When a neutral C vacancy (next to 5 Ta and 1 Ti) in Ta$_{3}$TiVC$_{5}$ (I4mm) (50-atom cell, μ$_{i}$ = μ$_{i}$(pure element)) is calculated with GGA-PBEsol, the E$_{f}$ is 0.51 eV.
We ran HSE on a neutral Ga vacancy (site 1 of 2) in InGaAs2 (Pmm2) (24-atom cell, from the pure elements) (remark: doubtful: it includes the strain energy of another functional's geometry) and found that its E$_{f}$ is 3.94 eV.
We ran LAK on a neutral N interstitial in B3N2As (I-4m2) (30-atom cell, from the pure elements) (remark: doubtful: it includes the strain energy of another functional's geometry) and found that its E$_{f}$ is 1.71 eV.
When a neutral Sr vacancy in Sr$_{2}$Mg$_{6}$Zn$_{3}$ (P31m) (33-atom cell, μ$_{i}$ = μ$_{i}$(pure element)) is calculated with r2SCAN+D3(BJ) (remark: doubtful: it includes the strain energy of another functional's geometry), the E$_{f}$ is 2.94 eV.
When a neutral Ir vacancy (site 1 of 4) in ScHf$_{2}$Ir$_{9}$ (P4/mmm) (24-atom cell, μ$_{i}$ = μ$_{i}$(pure element)) is calculated with r²SCAN, the E$_{f}$ is 2.66 eV.
When a neutral N vacancy (site 2 of 4) in InGa$_{5}$N$_{4}$As$_{2}$ (Cm) (36-atom cell, μ$_{i}$ = μ$_{i}$(pure element)) is calculated with PET-OMAD-S (machine-learned potential), the E$_{f}$ is 1.71 eV.
When a neutral Y vacancy in LaYPS (R3m) (52-atom cell, from the pure elements) is calculated with SevenNet-0 (machine-learned potential), the E$_{f}$ is 3.44 eV.
When a neutral La vacancy in La$_{2}$Ni$_{3}$IrSn$_{4}$ (P-4m2) (30-atom cell, μ$_{i}$ = μ$_{i}$(pure element)) is calculated with GGA-PBEsol, the E$_{f}$ is 4.24 eV.
When a neutral Pb vacancy (next to 5 Se and 1 Te) in Pb$_{5}$SSe$_{3}$Te (I4mm) (30-atom cell, μ$_{i}$ = μ$_{i}$(pure element)) is calculated with GGA-PBEsol, the E$_{f}$ is 2.37 eV.
When a neutral As vacancy (8-fold site) in Ca2La4As3N2 (I4/mmm) (33-atom cell, from the pure elements) is calculated with GGA-PBEsol, the E$_{f}$ is 3.77 eV.
We ran r²SCAN on a neutral Ga vacancy in Fe$_{7}$Ga (I4/mmm) (Ga-rich environment, 32 atoms per supercell) and found that its E$_{f}$ is 2.76 eV.
When a neutral In interstitial in InGa6P3Sb4 (Cm) (42-atom cell, from the pure elements) is calculated with r²SCAN (remark: doubtful: a label or description may not fit the structure that was computed), the E$_{f}$ is 1.73 eV.
When a neutral Co-on-B antisite in Ti3Co5B2 (P4/mbm) (40-atom cell, from the pure elements) is calculated with MACE-MPA-0 (machine-learned potential), the E$_{f}$ is 2.75 eV.
We ran PET-OMat-S (machine-learned potential) on a neutral Ni vacancy (next to 3 Ir and 9 Ni) in IrNi$_{5}$ (P-62m) (Ir-rich environment, 36 atoms per supercell) and found that its E$_{f}$ is 1.59 eV.
When a neutral Ru vacancy in BaY$_{3}$Ru (P6$_{3}$/mmc) (30-atom cell, μ$_{i}$ = μ$_{i}$(pure element)) is calculated with r²SCAN, the E$_{f}$ is 1.77 eV.
When a neutral Ni vacancy in Hf2NiAl3 (P63/mmc) (36-atom cell, from the pure elements) is calculated with r²SCAN, the E$_{f}$ is 2.86 eV.
We ran HSE on a neutral La vacancy in LaAg$_{2}$O$_{4}$ (I4$_{1}$/a) (28-atom cell, μ$_{i}$ = μ$_{i}$(pure element)) (remark: doubtful: it includes the strain energy of another functional's geometry) and found that its E$_{f}$ is 10.48 eV.
When a neutral C vacancy (site 6 of 7) in Si5C7 (Pm) (24-atom cell, Si-rich) is calculated with r²SCAN, the E$_{f}$ is 2.25 eV.
When neutral O in an interstitial position in Sr$_{4}$CaAl$_{9}$ (R-3m) (28-atom cell, μ$_{i}$ = μ$_{i}$(pure element)) is calculated with r²SCAN, the E$_{f}$ is -4.61 eV.
When a neutral O vacancy (4-fold site) in SrAuO$_{2}$ (C2/m) (24-atom cell, μ$_{i}$ = μ$_{i}$(pure element)) is calculated with r²SCAN, the E$_{f}$ is 2.02 eV.
We ran AM05 on a neutral Al-on-Ir antisite in Ti$_{2}$IrNiCu$_{2}$Al$_{2}$ (P-4m2) (32-atom cell, μ$_{i}$ = μ$_{i}$(pure element)) (remark: doubtful: it includes the strain energy of another functional's geometry) and found that its E$_{f}$ is 1.65 eV.
When a neutral Ga vacancy in BaPtGa (P2$_{1}$3) (24-atom cell, μ$_{i}$ = μ$_{i}$(pure element)) is calculated with BEEF-vdW (remark: doubtful: it includes the strain energy of another functional's geometry), the E$_{f}$ is 1.13 eV.
When a neutral Si-on-Ni antisite in Sr$_{2}$NiSi$_{3}$ (Pmm2) (24-atom cell, μ$_{i}$ = μ$_{i}$(pure element)) is calculated with r²SCAN, the E$_{f}$ is 0.54 eV.
We ran r2SCAN+rVV10 on a neutral Cd vacancy (next to 2 S and 2 Se) in Pb$_{2}$Cd$_{2}$SSe$_{3}$ (P1) (32-atom cell, μ$_{i}$ = μ$_{i}$(pure element)) (remark: doubtful: it includes the strain energy of another functional's geometry) and found that its E$_{f}$ is 3.38 eV.
We ran optB88-vdW on a neutral Na interstitial in NaRuBi2O6 (R3) (30-atom cell, from the pure elements) (remark: doubtful: it includes the strain energy of another functional's geometry) and found that its E$_{f}$ is -0.33 eV.
When a neutral Ni-on-Mg antisite in MgNi3B (Pm-3m) (35-atom cell, from the pure elements) is calculated with r2SCAN+rVV10, the E$_{f}$ is 1.83 eV.
We ran r2SCAN-L on a neutral Hf-on-Ti antisite in HfTiS$_{2}$Se$_{2}$ (C2/m) (36-atom cell, μ$_{i}$ = μ$_{i}$(pure element)) (remark: doubtful: it includes the strain energy of another functional's geometry) and found that its E$_{f}$ is -0.69 eV.
We ran r2SCAN+rVV10+SOC on neutral Kr in an interstitial position in NaZnP (P6$_{3}$/mmc) (24-atom cell, μ$_{i}$ = μ$_{i}$(pure element)) (remark: doubtful: it includes the strain energy of another functional's geometry) and found that its E$_{f}$ is 2.82 eV.
We ran MS-PBEl on a neutral Ar interstitial in Pb2GeBr6 (P-31m) (27-atom cell, from the pure elements) (remark: doubtful: it includes the strain energy of another functional's geometry) and found that its E$_{f}$ is 1.51 eV.
When a neutral Ag vacancy (site 1 of 3) in Sc$_{6}$Ag$_{5}$Bi (Immm) (24-atom cell, μ$_{i}$ = μ$_{i}$(pure element)) is calculated with r2SCAN+SOC (remark: doubtful: it includes the strain energy of another functional's geometry), the E$_{f}$ is 1.23 eV.
When a neutral Zr vacancy in Zr$_{2}$Sn (I4/mcm) (Zr-rich environment, 24 atoms per supercell) is calculated with r²SCAN, the E$_{f}$ is 3.31 eV.
We ran r²SCAN on a neutral Mg vacancy in MgZn$_{2}$Te$_{3}$ (Cmc2$_{1}$) (24-atom cell, μ$_{i}$ = μ$_{i}$(pure element)) and found that its E$_{f}$ is 3.83 eV.